bare TiN(100), surface Ti atom (bonded to 5 N, and to C of the adsorbate; 0.1 Å below the adsorbate-free surface's top heavy atom; one of 2 alike) beside intact adsorbed BMe3, coverage 0.86 per nm² | RPBE ΔSCF on r2SCAN+rVV10 geometries (remark: its lab check passed, but had no case like this; its calibration, in a metal, may not carry over) | binding energy of the Ti 2p3/2 photoemission line (zero at the Fermi level, calibrated using one measured line): 454.79 eV